DFT results

[DFT-r2SCAN] CaZrB₂O₆(101̄4) slab (R3̄, #148), on: cation (remark: with the H2O split): adsorption energy of H2O on a metal or metalloid ion = -1.51 eV, adsorption energy of H2O on a metal or metalloid ion less that of NH3 = -0.10 eV
[r²SCAN+U] calcium cobalt rhodium oxide Ca₆Co₃RhO₁₂ (R3̄, #148), (011̄)-oriented surface (remark: with the H2O split): adsorption energy of H2O on a metal or metalloid ion = -1.37 eV, adsorption energy of CO on a metal or metalloid ion less that of H2O = 1.00 eV
[DFT-r2SCAN] M-NbYO₄(010) slab: adsorption energy of H2O on a metal or metalloid ion = -1.02 eV, adsorption energy of NH3 on a metal or metalloid ion = -0.96 eV, adsorption energy of H2O on a metal or metalloid ion less that of NH3 = -0.06 eV
[DFT-r2SCAN] CaNaAsO₄(010) slab (Cmcm, #63), on: cation: adsorption energy of H2O on a metal or metalloid ion = -1.23 eV, adsorption energy of NH3 on a metal or metalloid ion = -1.04 eV, adsorption energy of H2O on a metal or metalloid ion less that of NH3 = -0.20 eV
[r²SCAN+U] nickel vanadium oxide Ni₂V₂O₇ (P2₁/c, #14), (010)-oriented surface: adsorption energy of H2O on a metal or metalloid ion = -1.11 eV, adsorption energy of CO on a metal or metalloid ion = -0.63 eV, adsorption energy of CO on a metal or metalloid ion less that of H2O = 0.48 eV
[r²SCAN+U with 4 eV on Fe] Fe₇Si₄O₁₆(100) slab (P2₁/c, #14), on: cation, u: Fe 4: adsorption energy of H2O on a metal or metalloid ion = -1.40 eV, adsorption energy of NH3 on a metal or metalloid ion = -1.60 eV, adsorption energy of H2O on a metal or metalloid ion less that of NH3 = 0.20 eV
[DFT-r2SCAN] K₂MgMoO₁₀P₂(001) slab (P1, #1): adsorption energy of H2O on a metal or metalloid ion = -1.46 eV, adsorption energy of NH3 on a metal or metalloid ion = -1.38 eV, adsorption energy of H2O on a metal or metalloid ion less that of NH3 = -0.08 eV
[DFT-r2SCAN] gadolinium vanadium oxide GdVO₄ (I4₁/amd, #141), (100)-oriented surface: adsorption energy of H2O on a metal or metalloid ion = -0.83 eV, adsorption energy of CO on a metal or metalloid ion = -0.36 eV, adsorption energy of CO on a metal or metalloid ion less that of H2O = 0.47 eV
[DFT-r2SCAN] calcium manganese oxide CaMn₄O₈ (P2₁/c, #14), (010)-oriented surface, on: cation: adsorption energy of H2O on a metal or metalloid ion = -0.98 eV, adsorption energy of NH3 on a metal or metalloid ion = -0.92 eV, adsorption energy of H2O on a metal or metalloid ion less that of NH3 = -0.05 eV
[r²SCAN+U with 3 eV on V] aluminum vanadium oxide Al₂VO₅ (Cmcm, #63), (011)-oriented surface, on: cation, u: V 3: adsorption energy of H2O on a metal or metalloid ion = -1.28 eV, adsorption energy of NH3 on a metal or metalloid ion = -1.41 eV, adsorption energy of H2O on a metal or metalloid ion less that of NH3 = 0.12 eV
[DFT-r2SCAN] scheelite SrWO4 (I41/a), (001) surface: adsorption energy of H2O on a metal or metalloid ion = -0.81 eV, adsorption energy of CO on a metal or metalloid ion = -0.29 eV, adsorption energy of CO on a metal or metalloid ion less that of H2O = 0.53 eV
[DFT-r2SCAN] barium scandium tungsten oxide Ba₃Sc₂WO₉ (P3̄m1, #164), (101̄0)-oriented surface (remark: with the H2O split): adsorption energy of H2O on a metal or metalloid ion = -2.24 eV
[DFT-r2SCAN] strontium bismuth oxide SrBiO₃ (P2₁/c, #14), (113̄)-oriented surface, on: cation (remark: with the H2O split): adsorption energy of H2O on a metal or metalloid ion = -1.80 eV
[r²SCAN+U] Ba2NiWO6 (Fm-3m), (111) surface (remark: with the H2O split): adsorption energy of H2O on a metal or metalloid ion = -1.62 eV, adsorption energy of CO on a metal or metalloid ion less that of H2O = 1.05 eV
[r²SCAN+U] manganese gallium oxide Mn₃Ga₂O₈ (C2/m, #12), (100)-oriented surface (remark: with the H2O split): adsorption energy of H2O on a metal or metalloid ion = -1.44 eV, adsorption energy of H2O on a metal or metalloid ion less that of NH3 = 0.13 eV
[DFT-r2SCAN] CaWO4 (I41/a), (001) surface: adsorption energy of H2O on a metal or metalloid ion = -0.86 eV, adsorption energy of CO on a metal or metalloid ion = -0.31 eV, adsorption energy of CO on a metal or metalloid ion less that of H2O = 0.55 eV
[r²SCAN+U] iron oxide Fe₉O₁₀ (P1̄, #2), (103̄)-oriented surface: adsorption energy of H2O on a metal or metalloid ion = -0.69 eV, adsorption energy of CO on a metal or metalloid ion = -0.52 eV, adsorption energy of CO on a metal or metalloid ion less that of H2O = 0.17 eV
[DFT-r2SCAN] LiCaAsO4 (Cmcm), (010) surface: adsorption energy of H2O on a metal or metalloid ion = -1.18 eV, adsorption energy of NH3 on a metal or metalloid ion = -1.05 eV, adsorption energy of H2O on a metal or metalloid ion less that of NH3 = -0.13 eV
[DFT-r2SCAN] Ca2BiO2(AsO4) (Cmc21), (130) surface: adsorption energy of H2O on a metal or metalloid ion = -1.05 eV, adsorption energy of CO on a metal or metalloid ion = -0.38 eV, adsorption energy of CO on a metal or metalloid ion less that of H2O = 0.67 eV
[DFT-r2SCAN] lutetium ruthenium oxide Lu₂Ru₂O₇ (Fd3̄m, #227), (110)-oriented surface: adsorption energy of H2O on a metal or metalloid ion = -1.47 eV, adsorption energy of NH3 on a metal or metalloid ion = -1.67 eV, adsorption energy of H2O on a metal or metalloid ion less that of NH3 = 0.19 eV
[DFT-r2SCAN] Ga4TiO8 (C2/m), (20-1) surface: adsorption energy of H2O on a metal or metalloid ion = -1.34 eV, adsorption energy of NH3 on a metal or metalloid ion = -1.51 eV, adsorption energy of H2O on a metal or metalloid ion less that of NH3 = 0.16 eV
[r²SCAN+U] Co₁₀Ge₃O₁₆(101̄1) slab (R3̄m, #166) (remark: with the H2O split): adsorption energy of H2O on a metal or metalloid ion = -2.06 eV, adsorption energy of H2O on a metal or metalloid ion less that of NH3 = -0.14 eV
[DFT-r2SCAN] HfSiO4 (I41/amd), (100) surface: adsorption energy of H2O on a metal or metalloid ion = -1.11 eV, adsorption energy of NH3 on a metal or metalloid ion = -1.28 eV, adsorption energy of H2O on a metal or metalloid ion less that of NH3 = 0.17 eV
[DFT-r2SCAN] PbLi₂SiO₄(101) slab (I4̄2m, #121): adsorption energy of H2O on a metal or metalloid ion = -1.18 eV, adsorption energy of NH3 on a metal or metalloid ion = -0.86 eV, adsorption energy of H2O on a metal or metalloid ion less that of NH3 = -0.32 eV
[r²SCAN+U] BaNi4O8 (R-3m), (0001) surface (remark: with the H2O split): adsorption energy of H2O on a metal or metalloid ion = -1.91 eV
[r²SCAN+U] FeLaTeO₆(0001) slab (P3̄1c, #163), on: cation (remark: with the H2O split): adsorption energy of H2O on a metal or metalloid ion = -1.66 eV, adsorption energy of CO on a metal or metalloid ion less that of H2O = 1.26 eV
[r²SCAN+U] NiSiO₃(110) slab (C2/c, #15) (remark: with the H2O split): adsorption energy of H2O on a metal or metalloid ion = -1.64 eV, adsorption energy of H2O on a metal or metalloid ion less that of NH3 = -0.38 eV
[r²SCAN+U] Fe7Ti3O15 (P-1), (001) surface, on: cation (remark: with the H2O split): adsorption energy of H2O on a metal or metalloid ion = -1.22 eV, adsorption energy of CO on a metal or metalloid ion less that of H2O = 0.68 eV
[r²SCAN+U] inverse trirutile WCr₂O₆(110) slab (P4₂/mnm, #136) (remark: with the H2O split): adsorption energy of H2O on a metal or metalloid ion = -2.50 eV, adsorption energy of CO on a metal or metalloid ion less that of H2O = 1.62 eV
[r²SCAN+U] Ti2VO4 (C2/c), (010) surface, on: cation (remark: with the H2O split): adsorption energy of H2O on a metal or metalloid ion = -1.89 eV, adsorption energy of CO on a metal or metalloid ion less that of H2O = 0.17 eV
[DFT-r2SCAN] SrB4O7 (Pmn21), (010) surface: adsorption energy of H2O on a metal or metalloid ion = -0.95 eV, adsorption energy of NH3 on a metal or metalloid ion = -0.81 eV, adsorption energy of H2O on a metal or metalloid ion less that of NH3 = -0.14 eV
[DFT-r2SCAN] rock-salt CaO (Fm-3m), (100) surface (remark: with the H2O split): adsorption energy of H2O on a metal or metalloid ion = -0.98 eV, adsorption energy of H2O on a metal or metalloid ion less that of NH3 = -0.50 eV